According to r²SCAN, the perfect screw dislocation in InP (space group F-43m) (Burgers vector 1/2⟨110⟩, line along ⟨110⟩, lowest core structure found, dipole array with cores 20 Å apart) (remark: not checked against measurements) has an elastic energy prefactor Kb²/(4π) of the dislocation line of 0.277 eV/Å and an excess volume per unit length of dislocation line of 2.3 Å³/Å.